Formula, System, Method, Remark, ³¹P principal hyperfine coupling constant (smallest in magnitude) [MHz], Intermediate-magnitude principal value of the ³¹P hyperfine tensor [MHz], Largest-magnitude eigenvalue of A(³¹P) [MHz]
GaP (gallium phosphide), "Zn-Zn pair (Zn_Ga–Zn_Ga), charge -1, spin 1/2, about C2v symmetry, nucleus: P with 2 Ga at 2.32 Å and 2 Zn at 2.39 Å, with the most spin", HSE06 hybrid DFT, probably depends on the cell's size; the isotropic part lacks core polarization, -53.0, -55.5, 226